DFT results

Calculations on Ba₂NF (R3̄m, no. 166) (P = 8 GPa) with DD-RSH-CAM yield a calculated min. direct gap of 2.237 eV.